With r²SCAN+rVV10, we obtain for a polar tetragonal (P4mm) BaTiO3(001) slab between the (001) faces of two short-circuited platinum electrodes (17 cation planes, BaO-terminated, fcc Pt strained to the film, abrupt single-domain model, Pb in place of all the outermost cations at the top interface, polarized away from the top interface) (remark: not checked against measurements) an out-of-plane zero-field polarization of the structure in the film's middle of 37.0 μC/cm², an electric displacement field in the film's middle of 37.5 μC/cm², an out-of-plane strain in the film's middle (relative to the bulk at the same in-plane lattice) of 0.3 % and a mean out-of-plane polar cation-anion offset in the bulk of 0.14 Å. Calculations on a parallel-plate capacitor of wurtzite-type Al0.67Sc0.33N(0001) with both Pt(111) plates grounded (8 cation planes, ordered alloy with zigzag chains of the minority cation, fcc Pt strained to the film, abrupt single-domain model, first metal plane of the top electrode replaced by Ru, polarization pointing toward the top interface) with r²SCAN+rVV10 (remark: not checked against measurements) yield an out-of-plane zero-field polarization of the structure in the film's middle (counted from the layered hexagonal structure) of 106.5 μC/cm², an electric displacement field in the film's middle of 106.5 μC/cm², an out-of-plane strain in the film's middle (relative to the bulk at the same in-plane lattice) of -0.1 % and a mean out-of-plane polar cation-anion offset in the bulk of 0.50 Å. With r²SCAN+rVV10, we obtain for a shorted capacitor of wurtzite ZnO (0001) between N-ended HfN(111) electrodes (8 cation planes thick, rock-salt HfN strained to fit the film, abrupt single-domain model) (remark: not checked against measurements; an electrode reconstructed; carriers spilled into the film in r2SCAN+rVV10, so barriers and fields reflect a pinned band edge, not the interface) an out-of-plane zero-field polarization of the structure in the film's middle (counted from the layered hexagonal structure) of 87.6 μC/cm². With r²SCAN+rVV10, we obtain for a shorted capacitor of wurtzite Al0.67Sc0.33N (0001) between Ti-ended TiN(111) electrodes (8 cation planes thick, ordered alloy with zigzag chains of the rarer cation, rock-salt TiN strained to fit the film, single domain, with In in place of all the outermost cations at its top interface, polarized away from the top interface) (remark: not checked against measurements; the electrode is strained by up to 5.6%; an interface reacted) an out-of-plane zero-field polarization of the structure in the film's middle (counted from the layered hexagonal structure) of 104.2 μC/cm², an electric displacement field in the film's middle of 103.4 μC/cm² and an out-of-plane strain in the film's middle (relative to the bulk at the same in-plane lattice) of -0.1 %.